At the r2SCAN+D3(BJ) level, 1T-HfTe2 [P-3m1, No. 164] shows a density of states N(E) averaged over approximately E_F ± 0.4 eV of 0.203 states/eV per atom, a polycrystalline shear modulus in the Voigt-Reuss-Hill approximation of 20.32 GPa, a Young's modulus E in the Hill approximation of 48.44 GPa, an elastic stiffness c11 of 81.03 GPa, an elastic stiffness c12 of 14.75 GPa and an elastic stiffness c13 of 8.56 GPa.
According to HSE06, Sc2AuTl [P4/mmm, No. 123] has a heat of formation of -0.61 eV per atom.
At the HSE06 level, Mn2CoNiSi2 [Pmc21] (1 + 1 superlattice) shows a net spin moment of 1.23 Bohr magnetons per atom.
At the r²SCAN level, Dy2VAsO8 [I-4m2, No. 119] ((1,1) superlattice) shows a net spin moment of 0.83 Bohr magnetons per atom.
At the GLLB-SC level, Bi2Se2ICl [P3m1] (2 + 2 superlattice) shows a computed bandgap of 1.81 eV.
At the MACE-MPA-0 (machine-learned potential) level, Mg2Ag3Hg [P-3m1] shows a polycrystalline shear modulus in the Voigt-Reuss-Hill approximation of 12.39 GPa, a Young's modulus E in the Hill approximation of 34.89 GPa, an elastic stiffness c11 of 104.0 GPa, an elastic stiffness c12 of 50.05 GPa, an elastic stiffness c13 of 36.81 GPa and an elastic stiffness c33 of 114.6 GPa.
At the SevenNet-0 (machine-learned potential) level, ScAlTe3 [Pmm2, No. 25] ((2,2) superlattice) shows a cell volume per atom of 39.8 A^3/atom.
According to r²SCAN, Ni2PdPtSi2 [P4mm] (1 + 1 superlattice) has a density of states N(E) averaged over approximately E_F ± 0.4 eV of 0.186 states/eV per atom.
According to MACE-MPA-0 (machine-learned potential), Ti2CdAu [P21/m, No. 11] ((2,2) superlattice) has a polycrystalline shear modulus in the Voigt-Reuss-Hill approximation of 40.68 GPa, a Young's modulus E in the Hill approximation of 109.4 GPa, a ν_VRH of 0.345, a polycrystalline longitudinal sound velocity of 4.243 km s⁻¹, a transverse acoustic velocity v_T in polycrystalline form of 2.065 km s⁻¹ and a Debye temperature (elastic) of 265.4 K.
According to r²SCAN, LaYAg2 [Fm-3m, No. 225] has a density of states N(E) averaged over approximately E_F ± 0.4 eV of 0.821 states/eV per atom.
According to HSE06, Ca2La2Zn2Al [R3m, No. 160] ((4,4) superlattice) has a density of states N(E) averaged over approximately E_F ± 0.4 eV of 0.713 states/eV per atom.
At the GGA-PBEsol level, ZrRu2SiGe [Pmmn, No. 59] ((2,2) superlattice) shows a polycrystalline shear modulus in the Voigt-Reuss-Hill approximation of 67.77 GPa, a Young's modulus E in the Hill approximation of 181.6 GPa, a ν_VRH of 0.340, a polycrystalline longitudinal sound velocity of 5.812 km s⁻¹, a transverse acoustic velocity v_T in polycrystalline form of 2.865 km s⁻¹ and a Debye temperature (elastic) of 381.2 K.
At the LDA level, a two-dimensional structure of MnSeTe (bilayer, parallel stacking, Se over Te) shows a density of states N(E) averaged over approximately E_F ± 0.2 eV of 0.671 states/eV per atom, a spin polarization near E_F of -15.64 % and a maximum site-projected spin moment of 2.828 μB.
At the PET-OMat-S (machine-learned potential) level, ordered Mo1.5W1.5Si [R32, No. 155] ((1,1) superlattice) shows a cell volume per atom of 15.0 A^3/atom.
According to SevenNet-0 (machine-learned potential), Ta2VMn [P4/mmm, No. 123] has a polycrystalline shear modulus in the Voigt-Reuss-Hill approximation of 45.71 GPa, a Young's modulus E in the Hill approximation of 128.2 GPa, an elastic stiffness c11 of 312.3 GPa, an elastic stiffness c12 of 168.1 GPa, an elastic stiffness c13 of 170.8 GPa and an elastic stiffness c33 of 316.7 GPa.
At the GGA-PBEsol level, HfTiAs [I4/mmm, No. 139] ((1,1) superlattice) shows a density of states N(E) averaged over approximately E_F ± 0.4 eV of 0.766 states/eV per atom.